Q: What does r2SCAN+rVV10 give for CaLaCuSe3 (Pnma)?
A: The computed E$_{gap}$ is 1.17 eV.

Task: estimate the r2SCAN meta-GGA result for Sr2ZnRuO6 (P21/c).
Answer: computed E$_{gap}$ 0.00 eV

Q: What does HSE06 hybrid DFT give for Pd$_3$Pt$_5$ (P4/mmm)?
A: The computed E$_{gap}$ is 0.00 eV.

Q: What does HSE06 hybrid DFT give for GeMnTe$_4$ (P2/m)?
A: The computed E$_{gap}$ is 0.00 eV.

Q: What does HSE06 hybrid DFT give for AuPt$_2$Rh (R-3m)?
A: The computed E$_{gap}$ is 0.00 eV.

Task: estimate the HSE06 hybrid DFT result for Ge$_2$Na$_3$Te$_6$U (C2/m).
Answer: computed E$_{gap}$ 0.90 eV

Task: estimate the HSE06 hybrid DFT result for Ag2InSnSe4 (Pmn21).
Answer: computed E$_{gap}$ 0.00 eV

Q: What does HSE06 hybrid DFT give for Ba$_2$CoO$_6$Pd (C2/m)?
A: The computed E$_{gap}$ is 0.00 eV.

Q: What does r2SCAN+rVV10 give for AuS (C2/m)?
A: The computed E$_{gap}$ is 0.13 eV.

Q: What does HSE06 hybrid DFT give for Bi$_2$Na$_3$NpS$_6$ (C2/m)?
A: The computed E$_{gap}$ is 2.21 eV.

Task: estimate the HSE06 hybrid DFT result for Li$_2$O$_4$PuRb$_2$ (C2/m).
Answer: computed E$_{gap}$ 3.49 eV

Task: estimate the HSE06 hybrid DFT result for Ni$_4$O$_5$Zn (C2/m).
Answer: computed E$_{gap}$ 3.90 eV